Computed values

crystal; symmetry; system; functional; remark; result
zinc-blende SiGe; F-43m; P on Ge's site next to a vacancy of Si, an ordered alloy; r²SCAN; at or just beyond a band edge in HSE06; (2-/3-) thermodynamic transition level above the valence band edge 0.91 eV
mercury beryllium sulfide (HgBeS2); I-42d; S-on-Hg antisite; HSE06; -; "(+/0) thermodynamic transition level above the valence band edge 0.51 eV; donor ionization energy (+/0) 1.98 eV; acceptor ionization energy (0/-) 1.83 eV; (0/-) thermodynamic transition level below the conduction band edge 0.66 eV; (-/2-) thermodynamic transition level above the valence band edge 1.97 eV; (-/2-) thermodynamic transition level below the conduction band edge 0.52 eV"
BaSr2AlO4F; I4/mcm; Sr vacancy defect; DD-RSH-CAM; -; "(2+/+) thermodynamic transition level above the valence band edge 1.00 eV; (2+/+) thermodynamic transition level below the conduction band edge 6.86 eV; (+/-) thermodynamic transition level above the valence band edge 1.15 eV; (+/-) thermodynamic transition level below the conduction band edge 6.71 eV; (-/2-) thermodynamic transition level above the valence band edge 2.41 eV; (-/2-) thermodynamic transition level below the conduction band edge 5.45 eV"
CuGa2AsTe2; I-4m2; Te vacancy defect; DD-RSH-CAM; further charges may be stable; "(0/2-) thermodynamic transition level above the valence band edge 0.74 eV; (0/2-) thermodynamic transition level below the conduction band edge 0.43 eV"
β-Ga2O3; C2/m; Zn on Ga's site next to interstitial Li; HSE06; -; "(2+/+) thermodynamic transition level above the valence band edge 0.38 eV; (2+/+) thermodynamic transition level below the conduction band edge 3.80 eV; (+/0) thermodynamic transition level above the valence band edge 0.52 eV; donor ionization energy (+/0) 3.67 eV"
lithium barium arsenide (LiBaAs); P-6m2; interstitial Ba; HSE06; further charges may be stable; "(2+/+) thermodynamic transition level above the valence band edge 0.94 eV; (2+/+) thermodynamic transition level below the conduction band edge 0.29 eV"
ZnIn2Se2S2; P1; S vacancy defect, 1a position with (x, y, z) = (0.62, 0.09, 0.75); HSE06; -; "(2+/0) thermodynamic transition level above the valence band edge 0.71 eV; (2+/0) thermodynamic transition level below the conduction band edge 1.48 eV"
BaAs2O6; C2/c; As vacancy defect, on the 4e position, fractional coordinates 0, 0.69, 0.25; r2SCAN with HSE06 band edges; -; "(+/0) thermodynamic transition level above the valence band edge 1.83 eV; donor ionization energy (+/0) 3.17 eV; acceptor ionization energy (0/-) 2.60 eV; (0/-) thermodynamic transition level below the conduction band edge 2.40 eV; (-/2-) thermodynamic transition level above the valence band edge 2.93 eV; (-/2-) thermodynamic transition level below the conduction band edge 2.07 eV"